DFT results

Within transition-state theory on HSE06-D3(BJ)//r2SCAN+rVV10, the reaction O-H* + HfCpCl3 → O-HfCl3* + CpH (HfCpCl3 = trichloro(cyclopentadienyl)hafnium) at a full inhibitor layer of acetic acid (bound by AcOH + OH* → C2H3O2* + H2O; 6.7 per nm²), less one molecule per cell, on a-HfO2 with an OH site density of 6.7 sites/nm² (lateral cell area 1.19 nm², under 10 Pa of gas) (remark: not checked against measurements; a lower path may exist; a surface atom is drawn up, over an unknown barrier; an unconfirmed saddle; one patch of a glass that a learned potential made; the top may be a constrained point on the way into the layer; with estimated vibrations) is found to have an Arrhenius E_a of the reaction from the adsorbed state at 250 °C of 1.97 eV, a base-10 logarithm of the unimolecular rate constant from the adsorbed state in s⁻¹ at 250 °C of -5.9, a log10 of the backward rate constant (s⁻¹) at 250 °C of 1.2 and a base-10 logarithm of the reactive sticking coefficient, 250 °C of -12.0.